{"formula": "clean (2×2) adatom-reconstructed Si(111) surface, with rest atoms, after uptake of 5.2 Cl atoms/nm²", "case": "reaction Cl(g) → Cl(surface), 1.53 nm² cell", "xc": "rev-vdW-DF2//r2SCAN+rVV10", "remark": "r2SCAN+rVV10 missed its lab check on metals; a rebuilt layer, which a real surface needn't reach", "ΔEr averaged over coverage from 0 to this value [eV]": -3.95}
{"formula": "GaN(10-10), with one F on each top Ga and one H on each top N, after replacing 4.1 N per nm² by 3 F each", "case": "reaction N(surface) + 3/2 F2(g) → 3 F(surface) + 1/2 N2(g), 0.99 nm² cell", "xc": "rev-vdW-DF2//r2SCAN+rVV10", "remark": "not checked against measurements", "ΔEr averaged over coverage from 0 to this value [eV]": -8.60}
{"formula": "Ge(111) bearing one Cl per top Ge atom, following adsorption of 1.6 Cl per nm²", "case": "reaction 1/2 Cl2(g) → Cl(surface), 1.25 nm² cell", "xc": "r2SCAN+rVV10", "remark": "this method missed its lab check on metals; a rebuilt layer, which a real surface needn't reach", "ΔEr averaged over coverage from 0 to this value [eV]": -0.58}